Computed values

We ran PET-OMat-S (machine-learned potential) on Fe6PdNi (P4/mmm) (remark: doubtful: it relaxed to a cell whose proportions differ from the given one's by over 8%) and found that its formation energy from the elements is 0.05 eV per atom. When MoPBr (P-6m2) is calculated with PBE+D3(BJ), the atomic volume is 17.8 Å³/atom.